When B12 Hf7 Sb1 Sn1 (P3m1, trigonal) is calculated with GGA-PBEsol, the ρ is 10.76 g/cm3, the energy above the lowest-energy combination of other phases is 44 meV per atom and the N(EF) is 0.21 per eV per atom. We ran r²SCAN on NaCl-type LaAs and found that its ρ is 5.96 g/cm3, its energy above the lowest-energy combination of other phases is -270 meV per atom, its cohesive energy (E_coh) is 5.24 eV/atom and its N(EF) is 0.00 per eV per atom. As measured, it has a cohesive energy of 1039 kJ/mol (heats of formation). We ran r²SCAN on ordered In0.25Ga0.75N (P-43m, cubic) and found that its ρ is 6.39 g/cm3, its energy above the lowest-energy combination of other phases is 55 meV per atom and its cohesive energy (E_coh) is 4.22 eV/atom. We ran DFT-LDA on Hf2 In1 Os4 Ta1 (P4/mmm, tetragonal) and found that its ρ is 18.28 g/cm3, its energy above the lowest-energy combination of other phases is 75 meV per atom and its N(EF) is 0.10 per eV per atom. We ran rev-vdW-DF2 on TiSn27O42 (R3) and found that its ρ is 5.39 g/cm3 and its energy above the lowest-energy combination of other phases is 45 meV per atom. We ran r²SCAN on Hf1 Li2 N2 (P-3m1, trigonal) and found that its ρ is 7.41 g/cm3 and its cohesive energy (E_coh) is 5.18 eV/atom. When Ge1 Pt8 (I4/mmm, tetragonal) is calculated with r²SCAN, the ρ is 19.82 g/cm3, the energy above the lowest-energy combination of other phases is 52 meV per atom, the cohesive energy (E_coh) is 5.57 eV/atom and the N(EF) is 1.11 per eV per atom. We ran r2SCAN+rVV10 on Ge2 Sc1 Se6 V1 (F222, orthorhombic) and found that its ρ is 4.96 g/cm3, its cohesive energy (E_coh) is 4.15 eV/atom and its N(EF) is 0.238 per eV per atom. We ran r²SCAN on Co5 Ge7 Rh16 (P4/mmm, tetragonal) and found that its ρ is 10.28 g/cm3, its energy above the lowest-energy combination of other phases is 58 meV per atom, its cohesive energy (E_coh) is 5.22 eV/atom and its N(EF) is 0.45 per eV per atom. We ran r2SCAN+rVV10 on Bi1 Na1 S2 (P41212, tetragonal) and found that its ρ is 5.26 g/cm3, its energy above the lowest-energy combination of other phases is 18 meV per atom and its cohesive energy (E_coh) is 3.32 eV/atom. We ran r2SCAN+rVV10 on Ag1 As2 In3 S2 (P-4m2, tetragonal) and found that its ρ is 5.29 g/cm3, its energy above the lowest-energy combination of other phases is 42 meV per atom and its cohesive energy (E_coh) is 3.36 eV/atom. We ran r²SCAN on PbBiCrO4 (P42/m) and found that its ρ is 8.04 g/cm3, its energy above the lowest-energy combination of other phases is 7 meV per atom and its cohesive energy (E_coh) is 4.53 eV/atom. We ran r²SCAN on Ti3Ir2SnO (Fd-3m) and found that its ρ is 10.75 g/cm3, its energy above the lowest-energy combination of other phases is 79 meV per atom, its cohesive energy (E_coh) is 6.22 eV/atom and its N(EF) is 0.29 per eV per atom. When ordered ZnIn0.5Al1.5Se4 (P-4, tetragonal) is calculated with r2SCAN+rVV10, the ρ is 4.62 g/cm3, the energy above the lowest-energy combination of other phases is 4 meV per atom and the cohesive energy (E_coh) is 3.69 eV/atom. We ran r2SCAN+rVV10 on Si3 Te1 Zr2 (Cmcm, orthorhombic) and found that its ρ is 5.58 g/cm3, its cohesive energy (E_coh) is 5.62 eV/atom and its N(EF) is 0.216 per eV per atom. When Al4 Cu4 I1 P1 Se6 (F-43m, cubic) is calculated with r2SCAN+rVV10, the ρ is 4.74 g/cm3, the energy above the lowest-energy combination of other phases is 49 meV per atom and the cohesive energy (E_coh) is 3.93 eV/atom.